r2SCAN predicts that CaYIr2Ge4 [Immm] has a mean Bader charge (Ca) of 1.34 e, a mean Bader charge (Y) of 1.81 e, a mean Bader charge (Ir) of -1.36 e and a mean Bader charge (Ge) of -0.11 e.
r2SCAN+rVV10 gives K3AuCl6 [P2_1/c, No. 14] a mean Bader charge (K) of 0.86 e, a mean Bader charge (Au) of 0.85 e and a mean Bader charge (Cl) of -0.57 e.
r2SCAN+rVV10 gives C12H13NO8 [P-1] a mean Bader charge (C) of 0.60 e, a mean Bader charge (H) of 0.30 e, a mean Bader charge (O) of -1.24 e and a mean Bader charge (N) of -1.13 e.
r2SCAN gives K2Th(BO3)2 [R-3m, No. 166] a mean Bader charge (K) of 0.86 e, a mean Bader charge (Th) of 2.83 e, a mean Bader charge (B) of 2.41 e and a mean Bader charge (O) of -1.56 e.